Calculated properties

Compound & System & Functional & Remark & Atomic s spin population ρ$_{s}$ in the PAW sphere [electrons] & Atomic p spin population (PAW sphere) [electrons] & d-projected spin population within the atomic PAW sphere [electrons] \\
\hline
amorphous In-Ga-Zn oxide (In:Ga:Zn = 2:3:1) & Zn atom (neighbours O at 1.94, 1.94 and 1.96 Å; nearest metal Zn at 2.57 Å; 1.88 Å from the defect) at an O vacancy (charge +1; the missing O was bonded to 1 In, 1 Ga and 2 Zn; nearest metals Zn at 1.9 Å, Zn at 1.9 Å, Ga at 2.0 Å, In at 2.4 Å and In at 3.3 Å) & HSE06 on r2SCAN geometries & a learned potential made the glass; the structure isn't a minimum in HSE06; this form is never the stable one in HSE06 & 0.055 & 0.060 & 0.009 \\